With HSEsol, we obtain for F on O's site next to interstitial F in InGaZnO4 in P2/m (with its cations ordered, in its lowest form at each charge) (remark: not checked against measurements) a relaxation volume ΔV_rel of the 0 charge state of 9.9 Å3, a dE_f/dε for biaxial strain in the (001) plane, tension positive, q = 0 of -232 meV/% and a ∂E_form/∂ε for [100] uniaxial loading with free lateral relaxation, tensile strain positive, charge 0 of -57 meV/%.